Computed values

DFT-r2SCAN predicts that Ti6Co5Ni in Immm has a net moment of 0.27 μB/atom.